| crystal | symmetry | method | result |
|---|---|---|---|
| LiSn | Pmma, #51 | DFT-r2SCAN | ρ 5.07 g/cm3; E<sub>coh</sub> 2.73 eV per atom; DOS(E<sub>F</sub>) 0.261 per eV per atom |
| Li<sub>3</sub>Ir<sub>2</sub> | R-3m, #166 | DFT-r2SCAN | volume per atom 14.0 Å³/atom |